Calculated properties

compound; space group; theory; result
Ca2LaTi2O7; I4/mmm; HSE06; calculated VBM–CBM gap 0.00 eV
SrMoAsO6; P312; r2SCAN+U; "electron density-of-states effective mass 10 m_e; CB effective density of states at 300 K 8.2e+20 cm^-3; energy separation to the next conduction band of the same spin 0.11 eV; effective mass of holes 3.6 m_e; hole DOS effective mass 3.7 m_e; valence band effective density of states N_v at 300 K 1.8e+20 cm^-3"